Computed values

* Mn3Fe [Immm, No. 71], (112) facet: r²SCAN surface energy 1.99 J/m2
* NbTeF2 [P2/m, No. 10]: r2SCAN+rVV10 density 4.81 g/cm³, energy above competing phases 133 meV/atom, cohesive energy 4.88 eV/atom, states at Fermi level 0.31 per eV per atom
* CaLa2IrO6 [P2_1/m, No. 11]: r²SCAN (remark: the magnetic order is undecided) magnetic moment 0.10 μB/atom
* Ca2MgZnAs2I2 [P3m1, No. 156]: HSE06 calculated band gap 1.96 eV
* TiMoPt2 [Pmma, No. 51]: r²SCAN volume 15.2 Å³/atom
* RhBO3 [R-3c, No. 167]: HSE06 calculated band gap 3.18 eV
* Mg6Ti8N7 [P-3m1, No. 164], plane: (0 0 1), along: 1 0 0: GGA-PBEsol ideal shear strength 1.9 GPa, shear strain at the peak stress 4 %
* ZnSc2O4 [R3m, No. 160]: the learned potential PET-MAD, at its own relaxed structure and not DFT's volume in a learned potential, at its own relaxed structure 12.20 Å³ per atom, formation energy in a learned potential, at its own relaxed structures -3.144 eV per atom, energy above rivals in a learned potential, at its own relaxed structures 100 meV per atom
* Ga3VO6 [P-1, No. 2]: r2SCAN+U largest atomic moment 1.50 μB, magnetisation 0.00 T, lead of parallel spins over the best other order -18 meV per magnetic atom
* Y2CoVN4 [P2_1/c, No. 14]: r²SCAN size of the spin polarisation at Fermi level 63 %, lead of parallel spins over the best other order 22 meV per magnetic atom
* VSnAs2 [P3, No. 143]: r2SCAN+rVV10 calculated band gap 0.00 eV
* MnCoNi3Be2Si [P4/nmm, No. 129]: r²SCAN magnetic moment 0.00 μB/atom
* GdFe3B2 [P6/mmm, No. 191]: r²SCAN magnetic moment 0.35 μB/atom
* InAlSnO5 [P63mc]: r2SCAN+rVV10 magnetic moment 0.00 μB/atom
* Sr2ZnO2(SO4) [P2_1, No. 4]: r²SCAN magnetic moment 0.00 μB/atom
* CdMn2UO6 [P1]: r2SCAN+U+rVV10 largest atomic moment 4.13 μB, magnetisation 0.00 T, lead of parallel spins over the best other order -7.4 meV per magnetic atom
* LiTi2Fe2Rh4Ga3 [P-3m1]: GGA-PBEsol bulk modulus 200 GPa
* Sc4Si [I4/m, No. 87]: r²SCAN density 3.13 g/cm³, energy above competing phases 180 meV/atom, cohesive energy 4.41 eV/atom, states at Fermi level 1.12 per eV per atom
* Ni12AlO26 [R-3, No. 148], double counting: following, bands: r2scan, kelvin: 600: r2SCAN+DMFT at 600 K magnetic ions' share of the states at the poorer edge of the gap by DMFT, taken as 0 if there is no gap or a wide band sets it 0.00 %
* NaCuMnGeO4 [P2/c]: r2SCAN+U largest atomic moment 4.16 μB, magnetisation 0.00 T, lead of parallel spins over the best other order -38 meV per magnetic atom
* SrV3NSe4 [Pmmn, No. 59]: r²SCAN volume 20.2 Å³/atom
* Fe5Si2S [I4/mmm, No. 139]: r²SCAN density 5.92 g/cm³, energy above competing phases 107 meV/atom, cohesive energy 4.66 eV/atom, states at Fermi level 0.46 per eV per atom
* cubic BaSi2: r2SCAN+rVV10 magnetic moment 0.00 μB/atom
* FeSiN2 [Pna2_1, No. 33]: r²SCAN shear modulus 96 GPa, Young's modulus 249 GPa